1. gaseous CI4, name: tetraiodomethane: ωB97M-V//ωB97X-D3(BJ) weight of I-centered 5p orbitals in the vertical-ionization hole orbital 100 %, hole-orbital RMS radius (vertical ionisation) 2.5 Å
2. single zinc solute atom on a substitutional site 4.5 Å below the (111) surface of palladium: rev-vdW-DF2 (remark: this method missed its lab check on pure metals) substitution energy of Zn for Pd relative to bulk Zn and bulk Pd -1.47 eV
3. CuAu-ordered GaAlAs2, oxygen interstitial (O_i), ordered alloy, chemical potentials referenced to the elemental phases: rev-vdW-DF2 with HSE06 band edges (remark: a lower state may be missing; not checked against measurements) formation energy (E_F = E_g/2) -1.54 eV, energetically most favorable charge state, Fermi level halfway between VBM and CBM 0.00 e
4. Rh(CH2CHCHCH2)* + O* → Rh* + CH2CHCHCH2O* on Rh(111): harmonic transition-state theory on rev-vdW-DF2 (remark: this method missed its lab check on barriers; the saddle is only one stage's, and another may be higher; DFT didn't follow the whole path) base-10 logarithm of the per-site forward rate constant in s⁻¹ at 200 °C and unit coverages -3.3, base-10 logarithm of the per-site forward rate constant in s⁻¹ at 300 °C and unit coverages -0.6, base-10 logarithm of the per-site forward rate constant in s⁻¹ at 400 °C and unit coverages 1.3, log10 of the reverse rate coefficient in s⁻¹ per surface site at 300 °C, for unit coverages of the reacting species 6.6
5. the reaction SiCl2F* → SiCl2* + F* on Si-terminated IrSi(011) (axes b < a < c): rev-vdW-DF2 (remark: this method missed its lab check) E_TS − E_IS, with the adsorbed reactant as initial state 0.31 eV
6. clean monoclinic HfO2(-111) substrate after SiH2 adsorption, adsorbed as the whole molecule, 0.76 per square nanometre: ωB97M-V//r2SCAN+rVV10 (remark: not checked against measurements; a bond of the surface opens) adsorbate binding energy E_b (more negative = stronger binding) -1.64 eV
7. a-InGaO (In:Ga = 1:1), O atom (bonded to 1 In and 2 Ga; 3.54 Å from the defect) at an O vacancy (charge 0; the missing O was bonded to 1 In and 2 Ga; nearest metals Ga at 1.6 Å, In at 2.2 Å, Ga at 3.1 Å, Ga at 3.7 Å and In at 3.8 Å): HSE06 on r2SCAN geometries (remark: such values missed their lab check; a learned potential made the glass) ¹⁷O quadrupolar coupling constant C_Q 5.65 MHz
8. Si(001)-2×1 surface without adsorbates, band of the antisymmetric Si-Cl stretch of Cl bonded to Si (one mode per cell) at the reacting site after the step SiH2Cl2(g) → SiHCl2* + H* (at neighbouring atoms of two dimers in one row (bare Ge and bare Ge)), simulation cell of 2.4 nm²: DFT-PBEsol (remark: the product may have lower forms) d_avg of the bonds involved in the stretching mode 2.055 Å